Simulation summary

Ga7AlN5P3 [P3m1], O substituting for N (site 5 of 5), 1 in 15 by r2SCAN meta-GGA => ΔE_sub -1.24 eV
Sr2SnI6 [R-3m], Bi substituting for Sn, 1 in 4 by DFT-LDA (remark: doubtful: it includes the strain energy of another functional's geometry) => ΔE_sub 1.39 eV
Fe3O4 [Amm2], Pb substituting for Fe (site 2 of 2), 1 in 18 by BEEF-vdW (remark: doubtful: it includes the strain energy of another functional's geometry) => ΔE_sub 2.03 eV
chalcopyrite AlCuSe₂, Cu-site Sc, 1 in 8 by GGA-PBEsol => ΔE_sub 0.40 eV
Sr₂BaS₃ [Immm, #71], S-site O (site 1 of 2), 1 in 15 by HSE06 hybrid DFT => ΔE_sub 0.12 eV
ZnCu₈Mg₃ [Cm, #8], Cu-site Ag (site 3 of 4), 1 in 24 by r²SCAN+SOC (remark: doubtful: it includes the strain energy of another functional's geometry) => ΔE_sub 0.39 eV
Ag₃SbF₁₂ [P1̄, #2], F-site Cl (site 2 of 6), 1 in 24 by r²SCAN+rVV10 => ΔE_sub 1.07 eV
BiGaPt₂Zr₂ [I4̄2d, #122], Ga-site Tl, 1 in 4 by r²SCAN+SOC => ΔE_sub 0.94 eV
ScMn4Al8 [C2/m], Tl substituting for Al (12-fold site), 1 in 16 by HSE06 hybrid DFT => ΔE_sub 2.32 eV
Mg₄SrBa₅ [P4/mmm, #123], Ba-site Y (4-fold site), 1 in 20 by r2SCAN meta-GGA => ΔE_sub 0.60 eV
B11 AuTi [P4/nmm, #129], Au-site W, 1 in 16 by GGA-PBEsol => ΔE_sub 2.40 eV
Ag2HgGeS3Se [Cm], Ga substituting for Hg, 1 in 4 by PET-MAD-S 1.6 (machine-learned potential) => ΔE_sub -0.67 eV
ZrSiS [P4/nmm, #129], Si-site As, 1 in 8 by SCAN (remark: doubtful: it includes the strain energy of another functional's geometry) => ΔE_sub 0.09 eV
SiO2 [Cc], Sb substituting for Si (site 2 of 2), 1 in 12 by r2SCAN meta-GGA => ΔE_sub 6.52 eV
β-Sr₂SiO₄, O-site Ge (site 3 of 4), 1 in 16 by rMS-RPBEl (remark: doubtful: the cell isn't fully relaxed) => ΔE_sub 7.80 eV
A15 AuTa₃ [Pm3̄n, #223], Ta-site Y, 1 in 24 by MACE-MPA-0 (machine-learned potential) => ΔE_sub 0.64 eV
Sn₃O₄ [P2₁/c, #14], Sn-site Pb (3-fold site), 1 in 12 by r2SCAN meta-GGA (remark: doubtful: it includes the strain energy of another functional's geometry) => ΔE_sub 0.25 eV
Sn₂TaS₂Se₄ [P3m1, #156], S-site Cl (next to 3 Ta), 1 in 8 by r²SCAN+D3(BJ) => ΔE_sub -0.75 eV
palmierite-type V₂Ba₃O₈, vanadium-site Cr, 1 in 4 by HSE06 hybrid DFT (remark: doubtful: it includes the strain energy of another functional's geometry) => ΔE_sub 3.85 eV
Nb₅Se₄ [I4/m, #87], Nb-site Ca (12-fold site), 1 in 15 by MACE-MPA-0 (machine-learned potential) => ΔE_sub 1.53 eV
Ag₂TeSe₄ [Pbam, #55], Se-site As (2-fold site), 1 in 16 by GGA-PBEsol => ΔE_sub -0.12 eV
In₆P₃As₂Sb [P1, #1], As-site Ge, 1 in 6 by GGA-PBEsol => ΔE_sub 1.13 eV
AlIn₂VO₆ [R3, #146], vanadium-site Mn, 1 in 4 by r²SCAN+rVV10 => ΔE_sub 1.61 eV
AgNCO [P2₁/m, #11], Ag-site Re, 1 in 8 by GGA-PBEsol (remark: doubtful: it includes the strain energy of another functional's geometry) => ΔE_sub 3.99 eV
SnCd₃Se₄ [I4̄2m, #121], Sn-site Li, 1 in 4 by SevenNet-l3i5 (machine-learned potential) => ΔE_sub -1.83 eV
Nb₃CN₂ [P2₁, #4], N-site As (site 1 of 2), 1 in 8 by r2SCAN meta-GGA => ΔE_sub 4.79 eV
BiInO₂ [R3̄m, #166], In-site Cd, 1 in 7 by r²SCAN+rVV10+SOC (remark: doubtful) => ΔE_sub 1.27 eV
B20 NiSi, Ni-site Co, 1 in 16 by GGA-PBEsol => ΔE_sub -0.55 eV
Pd₂HfMg [Fm3̄m, #225], Hf-site Mn, 1 in 8 by GGA-PBEsol => ΔE_sub 1.37 eV
La7Ni16 [Fmm2], Co substituting for Ni (6-fold site), 1 in 32 by HSE06 hybrid DFT => ΔE_sub 1.44 eV
SnZnCu₂Se₄ [I4̄2m, #121], Cu-site Ag, 1 in 8 by DFT-LDA (remark: doubtful: it includes the strain energy of another functional's geometry) => ΔE_sub 0.31 eV
Sr5As3H [P63/mcm], S substituting for As, 1 in 12 by SevenNet-l3i5 (machine-learned potential) => ΔE_sub -1.28 eV